Computed values

With r2SCAN, we obtain for the (10-14) surface of CeIn(BO3)2 in R-3 an ionisation energy of 3.71 eV.
With r2SCAN, we obtain for BiLi₂SbO₆ (010) in Pnn2, no. 34 an ionisation energy of 7.19 eV.
With r2SCAN, we obtain for ZnCu₂GeO₄ (001) in I-42d, no. 122 an ionisation energy of 4.84 eV.
Calculations on the (10-10) facet of Mg₃Al₁₄O₂₄ (magnesium aluminum oxide) in P-3m1, no. 164 with r2SCAN yield an ionisation energy of 6.46 eV.
Calculations on PbSiC₂ (100) in I-42d, no. 122 with r2SCAN yield an ionisation energy of 4.82 eV.
With r2SCAN, we obtain for the (0001) surface of Ca5Ta4O15 in P-3m1 an ionisation energy of 5.88 eV.
Calculations on the (001) surface of Zr3O5Cl2 in C2/m with r2SCAN yield an ionisation energy of 8.46 eV.
Calculations on the (001) surface of TiTa2O7 in P-1 with r2SCAN yield an ionisation energy of 6.75 eV.
With r2SCAN, we obtain for the (1-10) surface of Y3AgO6 in P-1 an ionisation energy of 6.25 eV.
Calculations on In₂TeSe₄ (110) in I4/m, no. 87 with r2SCAN+rVV10 yield an ionisation energy of 5.59 eV.
Calculations on ZnCu₂SiSe₂S₂ (100) in C2, no. 5 with r2SCAN yield an ionisation energy of 4.86 eV.
Calculations on the (401) facet of Ca₅Mg₄N₆ (calcium magnesium nitride) in C2/m, no. 12 with r2SCAN yield an ionisation energy of 2.46 eV.
Calculations on ordered LiMg₀.₅Cd₀.₅TeBr (010) in Pmc2₁, no. 26 with r2SCAN yield an ionisation energy of 5.33 eV.
Calculations on the (001) surface of LiVO3·H2O in P21/m with r2SCAN+rVV10 yield an ionisation energy of 7.01 eV.
Calculations on the (001) surface of InGa2S3 in C2/c with r2SCAN+rVV10 yield an ionisation energy of 6.24 eV.
Calculations on copper aluminate (010) in Imma, no. 74 with r2SCAN+U yield an ionisation energy of 6.70 eV.
Calculations on Th₂CsAsP₂ (0001) in P-3m1, no. 164 with r2SCAN+rVV10 yield an ionisation energy of 1.66 eV.
Calculations on Sr₅Si₂N₆ (11-1) in C2/m, no. 12 with r2SCAN yield an ionisation energy of 1.88 eV.
With r2SCAN+rVV10, we obtain for the (01-12) facet of Ba₂CaTe₃ (barium calcium telluride) in P-3m1, no. 164 an ionisation energy of 4.55 eV.
With r2SCAN, we obtain for the (010) facet of LiZn₅Ti₁₂O₃₀ (lithium zinc titanium oxide) in Cm, no. 8 an ionisation energy of 6.93 eV.
With r2SCAN, we obtain for the (31-1) facet of In₄Ga₂O₉ (indium gallium oxide) in C2/c, no. 15 an ionisation energy of 6.15 eV.
With r2SCAN, we obtain for the (20-1) surface of Sc3Zr4Ir4Cu3Sn3Sb4 in C2 an ionisation energy of 4.02 eV.
With r2SCAN, we obtain for ordered Na₀.₅Li₀.₅Hf₀.₅Zr₁.₅N₃ (2-1-14) in P3₁12, no. 151 an ionisation energy of 4.06 eV.
Calculations on ZrHf₂O₅Se (100) in P2₁/c, no. 14 with r2SCAN+rVV10 yield an ionisation energy of 6.89 eV.